DFT results

- Mo2W5 (Fmmm), +1.5% biaxial strain in the (100) plane: SevenNet-0 (machine-learned potential) cell volume per atom 16 Å3/atom